Calculated properties

| Compound | Symmetry | Method | Result |
|---|---|---|---|
| tetragonal Al2Pt9Sb | P4/mmm | r2SCAN | average Bader charge of Pt -0.60 e; average Bader charge of Al 2.16 e; average Bader charge of Sb 1.07 e |
| triclinic Al2Au7Cu3 | P-1 | r2SCAN | average Bader charge of Cu 0.27 e; average Bader charge of Au -0.66 e; average Bader charge of Al 1.90 e |